Computed values

unimolecular rate theory on PBE0-D3(BJ) predicts that gaseous cod (10 Pa in 100 Pa of N2, cod: 1,5-cyclooctadiene) (remark: the same calculation in ωB97M-V missed its lab check on main-group rates; faster routes may be missing) has a log10 of the total first-order rate constant for one-step unimolecular decomposition, in s⁻¹, at 100 °C of -24.8, a log10 of the total first-order rate constant for one-step unimolecular decomposition, in s⁻¹, at 200 °C of -16.8, a log10 of the total first-order rate constant for one-step unimolecular decomposition, in s⁻¹, at 300 °C of -11.6, a log10 of the total first-order rate constant for one-step unimolecular decomposition, in s⁻¹, at 400 °C of -7.8 and a T_dec (total one-step unimolecular decomposition rate = 0.01 s⁻¹) of 620 °C.
unimolecular rate theory on ωB97M(2)//PBE0-D3(BJ) predicts that gaseous AlHCl2 (N2 bath gas at 100 Pa, reactant at 10 Pa) (remark: the same calculation in ωB97M-V missed its lab check on main-group rates) has a log10 of the total first-order rate constant for one-step unimolecular decomposition, in s⁻¹, at 100 °C of -29.0, a log10 of the total first-order rate constant for one-step unimolecular decomposition, in s⁻¹, at 200 °C of -20.4, a log10 of the total first-order rate constant for one-step unimolecular decomposition, in s⁻¹, at 300 °C of -14.8 and a log10 of the total first-order rate constant for one-step unimolecular decomposition, in s⁻¹, at 400 °C of -11.0.
unimolecular rate theory on r²SCAN-D4//PBE0-D3(BJ) predicts that gaseous Al(C2H5)2I (N2 bath gas at 100 Pa, reactant at 10 Pa) (remark: the same calculation in ωB97M-V missed its lab check on main-group rates) has a log10 of the total first-order rate constant for one-step unimolecular decomposition, in s⁻¹, at 100 °C of -4.4, a log10 of the total first-order rate constant for one-step unimolecular decomposition, in s⁻¹, at 200 °C of -0.7, a log10 of the total first-order rate constant for one-step unimolecular decomposition, in s⁻¹, at 300 °C of 1.7, a log10 of the total first-order rate constant for one-step unimolecular decomposition, in s⁻¹, at 400 °C of 3.4 and a T_dec (total one-step unimolecular decomposition rate = 0.01 s⁻¹) of 160 °C.
unimolecular rate theory on CCSD(T)//PBE0-D3(BJ) gives gaseous Al(N(CH3)2)2F (10 Pa in 100 Pa of N2) (remark: the same calculation in ωB97M-V missed its lab check on main-group rates) a log10 of the total first-order rate constant for one-step unimolecular decomposition, in s⁻¹, at 100 °C of -11.6, a log10 of the total first-order rate constant for one-step unimolecular decomposition, in s⁻¹, at 200 °C of -6.3, a log10 of the total first-order rate constant for one-step unimolecular decomposition, in s⁻¹, at 300 °C of -2.8, a log10 of the total first-order rate constant for one-step unimolecular decomposition, in s⁻¹, at 400 °C of -0.3 and a T_dec (total one-step unimolecular decomposition rate = 0.01 s⁻¹) of 330 °C.
unimolecular rate theory on PBE0-D3(BJ) gives gaseous SiCl3N(C(CH3)(NCH(CH3)2))(CH(CH3)2) (10 Pa in 100 Pa of N2) (remark: the same calculation in ωB97M-V missed its lab check on main-group rates; faster routes may be missing) a log10 of the total first-order rate constant for one-step unimolecular decomposition, in s⁻¹, at 100 °C of -17.1, a log10 of the total first-order rate constant for one-step unimolecular decomposition, in s⁻¹, at 200 °C of -10.7, a log10 of the total first-order rate constant for one-step unimolecular decomposition, in s⁻¹, at 300 °C of -6.4, a log10 of the total first-order rate constant for one-step unimolecular decomposition, in s⁻¹, at 400 °C of -3.2 and a T_dec (total one-step unimolecular decomposition rate = 0.01 s⁻¹) of 440 °C.
unimolecular rate theory on ωB97M-V//PBE0-D3(BJ) gives gaseous CH2F2 (N2 bath gas at 100 Pa, reactant at 10 Pa) (remark: this method missed its lab check on main-group rates) a log10 of the total first-order rate constant for one-step unimolecular decomposition, in s⁻¹, at 100 °C of -32.6, a log10 of the total first-order rate constant for one-step unimolecular decomposition, in s⁻¹, at 200 °C of -23.0, a log10 of the total first-order rate constant for one-step unimolecular decomposition, in s⁻¹, at 300 °C of -16.8 and a log10 of the total first-order rate constant for one-step unimolecular decomposition, in s⁻¹, at 400 °C of -12.5.
unimolecular rate theory on ωB97M-V//PBE0-D3(BJ) predicts that gaseous Al(CH3CH(CH3)O)(N(CH3)2)2 (N2 bath gas at 100 Pa, reactant at 10 Pa) (remark: this method missed its lab check on main-group rates) has a log10 of the total first-order rate constant for one-step unimolecular decomposition, in s⁻¹, at 100 °C of -8.1, a log10 of the total first-order rate constant for one-step unimolecular decomposition, in s⁻¹, at 200 °C of -3.6, a log10 of the total first-order rate constant for one-step unimolecular decomposition, in s⁻¹, at 300 °C of -0.6, a log10 of the total first-order rate constant for one-step unimolecular decomposition, in s⁻¹, at 400 °C of 1.6 and a T_dec (total one-step unimolecular decomposition rate = 0.01 s⁻¹) of 245 °C.
unimolecular rate theory on CCSD(T)//PBE0-D3(BJ) predicts that gaseous SiH(CH3)3 (N2 bath gas at 100 Pa, reactant at 10 Pa) (remark: the same calculation in ωB97M-V missed its lab check on main-group rates) has a log10 of the total first-order rate constant for one-step unimolecular decomposition, in s⁻¹, at 100 °C of -30.5, a log10 of the total first-order rate constant for one-step unimolecular decomposition, in s⁻¹, at 200 °C of -21.2, a log10 of the total first-order rate constant for one-step unimolecular decomposition, in s⁻¹, at 300 °C of -14.9, a log10 of the total first-order rate constant for one-step unimolecular decomposition, in s⁻¹, at 400 °C of -10.3 and a T_dec (total one-step unimolecular decomposition rate = 0.01 s⁻¹) of 675 °C.